First-principles data

Q: What does TM give for ordered Cs$_2$Se$_{0.5}$S$_{2.5}$ [Cm, no. 8]?
A: The enthalpy of formation is -0.96 eV per atom.

Task: estimate the RPA@r²SCAN result for Al$_2$ZnPtSr [I4mm, no. 107].
Answer: enthalpy of formation -0.64 eV per atom

Q: What does r²SCAN+SOC give for CuPtMg$_4$ [I422, no. 97]?
A: The enthalpy of formation is -0.42 eV per atom.

Task: estimate the LDA result for Al$_2$KF$_7$ [Cmmm, no. 65].
Answer: enthalpy of formation -3.57 eV per atom

Task: estimate the MS1 result for AgKPCl$_6$ [C2, no. 5] (remark: doubtful: it includes the strain energy of another functional's geometry).
Answer: enthalpy of formation -0.77 eV per atom

Q: What does rev-vdW-DF2 give for Hg4Se3Te [Cm]?
A: The enthalpy of formation is -0.11 eV per atom.

Task: estimate the r2SCAN result for BaCaAg4Sn4 [Cmmm].
Answer: enthalpy of formation -0.36 eV per atom

Q: What does PBEsol give for Fe6Co4NiPd [C2/m]?
A: The enthalpy of formation is 0.05 eV per atom.